Simulation summary

We ran r2SCAN on r2SCAN+rVV10 geometries on a C atom (in C8H24N4Ta; bonded to 3 H and N; one of 8 alike) of the adsorbed product of the step Ta(NMe2)5 → Ta(NMe2)4* + NMe2* on bare Ir(111) (coverage 0.98 per nm²) (remark: the product may have lower forms) and found that its Bader atomic charge q(C) in the electronic ground state is 0.30 e, its final-state Bader charge of C, including the core-hole charge is -0.80 e, its increase in the adsorbate's Bader electron population with the core hole (an overestimate of the charge transfer) is 0.61 and its spread of initial-state C 1s binding-energy shifts over like sites (maximum minus minimum) is 0.50 eV.

When a C atom (in C2H6N; bonded to 3 H and N; C-N 1.45 Å) of reacted ZrCp(NMe2)3 (split into C9H17N2Zr (on Al and N) and C2H6N (on Al)) on clean AlN(10-10) surface (adsorbate coverage of 0.59 per nm²) is calculated with r2SCAN on r2SCAN+rVV10 geometries (remark: other products may be lower), the Bader atomic charge q(C) in the electronic ground state is 0.36 e, the final-state Bader charge of C, including the core-hole charge is -0.76 e and the increase in the adsorbate's Bader electron population with the core hole (an overestimate of the charge transfer) is 0.14.

We ran r2SCAN on r2SCAN+rVV10 geometries on a C atom (in C2H6O2Sb; bonded to 3 H and C) of the adsorbed product of the step O-Sb(OEt)2* + H2O → O-Sb(OH)(OEt)* + EtOH (earlier: Sb(OEt)3 binds at O-H and loses OEt as EtOH) on α-cristobalite SiO2(101) with 4.9 Q³ silanols/nm² (adsorbate coverage of 0.61 per nm²) (remark: the product may have lower forms; less sure, as electrons probably drifted into a level that the hole pulls down) and found that its final-state Bader charge of C, including the core-hole charge is -1.11 e and its increase in the adsorbate's Bader electron population with the core hole (an overestimate of the charge transfer) is 0.07.

We ran r2SCAN on r2SCAN+rVV10 geometries on a surface C atom (bonded to C and 3 Si; 0.1 Å above the adsorbate-free surface's top heavy atom) beside adsorbed atomic O on 4H-SiC slab with a bare (11-20) face (adsorbate coverage of 0.93 per nm²) (remark: a bond of the surface opens) and found that its Bader atomic charge q(C) in the electronic ground state is -1.99 e and its final-state Bader charge of C, including the core-hole charge is -1.99 e.

When a C atom (bonded to 3 H and Si; one of 5 alike) of intact adsorbed SiMe3(NHSiMe3) on bare, unpassivated (001) surface of the monoclinic polymorph of HfO2 (adsorbate coverage of 0.95 per nm²) is calculated with r2SCAN on r2SCAN+rVV10 geometries (remark: the surface is metastable, as it has a lower form; at best metastable, as a reacted form is lower; a bond of the surface opens), the Bader atomic charge q(C) in the electronic ground state is -0.73 e, the final-state Bader charge of C, including the core-hole charge is -1.38 e, the increase in the adsorbate's Bader electron population with the core hole (an overestimate of the charge transfer) is 0.10 and the spread of initial-state C 1s binding-energy shifts over like sites (maximum minus minimum) is 0.48 eV.

When a complex of a Hf substitutional on Si and a C substitutional on Si in β-trisilicon tetranitride (charge 0, atom: C with 3 N at 1.35 to 1.40 Å, part of the defect) is calculated with r2SCAN, the ground-state q_Bader(C) is 1.62 e.

We ran r2SCAN on r2SCAN+rVV10 geometries on a C atom (bonded to H, O and 2 C) of intact adsorbed iPrOH on bare Cu(100) (coverage 0.99 per nm²) and found that its Bader atomic charge q(C) in the electronic ground state is 0.45 e, its final-state Bader charge of C, including the core-hole charge is -0.64 e and its increase in the adsorbate's Bader electron population with the core hole (an overestimate of the charge transfer) is 0.43.

When a C atom (in C4H10AlO; bonded to 3 H and Al) of the adsorbed product of the step O-H* + AlMe2(OiPr) → O-AlMe(OiPr)* + CH4 on hydroxyl-terminated hexagonal La2O3(0001) with a surface OH density of 10.0 nm⁻² (adsorbate coverage of 0.83 per nm²) is calculated with r2SCAN on r2SCAN+rVV10 geometries (remark: one of several forms of this termination; the surface is metastable, as it has a lower form; the product may have lower forms; a little less sure, as it converged slowly), the final-state Bader charge of C, including the core-hole charge is -1.34 e and the increase in the adsorbate's Bader electron population with the core hole (an overestimate of the charge transfer) is 0.12.

We ran r2SCAN on r2SCAN+rVV10 geometries on a C atom (in a molecule with no bond to the surface; bonded to 2 C and S) of intact adsorbed PhSH on Ru(0001), with a full layer of H in fcc hollows (coverage 0.99 per nm²) and found that its Bader atomic charge q(C) in the electronic ground state is -0.26 e.

When a C atom (bonded to H, 2 C and Ru; one of 4 alike) of intact adsorbed (2,4-dimethylpentadienyl)(ethylcyclopentadienyl)ruthenium on bare W(110) surface (adsorbate coverage of 0.88 per nm²) is calculated with r2SCAN on r2SCAN+rVV10 geometries (remark: partly dissociated, with a bond stretched by over 18%; a charge-transfer final state, so the main line may lie higher), the final-state Bader charge of C, including the core-hole charge is -1.26 e and the increase in the adsorbate's Bader electron population with the core hole (an overestimate of the charge transfer) is 0.80.

When a C atom (in C5H7O2; bonded to O and 2 C; one of 2 alike) of reacted acetylacetone (enol) (split into C5H7O2 (on Y) and H (on O)) on hydroxylated (111)-oriented slab of bixbyite Y2O3 with 3.1 bridged OH groups per nm² (adsorbate coverage of 0.52 per nm²) is calculated with r2SCAN on r2SCAN+rVV10 geometries (remark: other products may be lower; less sure, as electrons probably drifted into a level that the hole pulls down), the final-state Bader charge of C, including the core-hole charge is -0.39 e and the increase in the adsorbate's Bader electron population with the core hole (an overestimate of the charge transfer) is 0.26.

We ran r2SCAN on a complex of a C substitutional on O and a C substitutional on O in monoclinic zirconium(IV) oxide in #14 (charge 0, on the O site with 4 Zr at 2.15 to 2.27 Å and the O site with 3 Zr at 2.05 to 2.16 Å, atom: C with 1 C at 1.37 Å and 4 Zr at 2.16 to 2.52 Å, part of the defect) and found that its ground-state q_Bader(C) is -1.12 e.

When a C atom (in C2H5Al; bonded to 2 H, C and Al) of reacted AlEt3 (split into C2H5Al (on Ga and N) and 2 × C2H5 (on Ga)) on clean GaN(10-10) surface (adsorbate coverage of 1.01 per nm²) is calculated with r2SCAN on r2SCAN+rVV10 geometries (remark: other products may be lower), the Bader atomic charge q(C) in the electronic ground state is -0.66 e, the final-state Bader charge of C, including the core-hole charge is -1.35 e and the increase in the adsorbate's Bader electron population with the core hole (an overestimate of the charge transfer) is 0.21.

We ran r2SCAN on r2SCAN+rVV10 geometries on a C atom (bonded to 3 C) of intact adsorbed Ru(EtCp)2 on bare Ge(100), with buckled dimers (p(2×2)) (coverage 0.78 per nm²) (remark: partly dissociated, with a bond stretched by over 18%; less sure, as electrons probably drifted into a level that the hole pulls down) and found that its final-state Bader charge of C, including the core-hole charge is -1.20 e and its increase in the adsorbate's Bader electron population with the core hole (an overestimate of the charge transfer) is 0.49.